Computed values

Compound; Space group; Case; Theory; Result
thiospinel ZnCr2S4; -; -1.5% uniaxial strain along [001]; r²SCAN; computed electronic band gap 0.92 eV
ZrTaN2; #187; -1.5% uniaxial strain along [11-20]; PET-MAD-S 1.6 (machine-learned potential); lowest optical phonon frequency at Γ (imaginary shown as negative) 154.9 cm-1